Formula; Case; Method; Shortest Rh_ads–Rh_surf distance [Å]; Shortest interfacial Cl–Rh bond, adsorbate Cl to surface Rh [Å]; Rh–Cl bond length in the adsorbate [Å]; Longest Rh-P bond length in the adsorbate [Å]; Longest F-P bond length in the adsorbate [Å]
RhCl(PF3)2 adsorbed on Cl-precovered Rh(111) with 6.4 Cl atoms per nm²; 1.57 nm² of surface per periodic cell; rev-vdW-DF2; 2.58; 2.34; 2.46; 2.21; 1.58